DFT results

Al1 B1 N2 [Pmc2_1, no. 26], at p = 2 GPa
functional: LDA
calculated E_g^dir: 4.926 eV

As1 O8 Sb1 V2 [P2, no. 3]
functional: LAK
calculated E_g^dir: 2.617 eV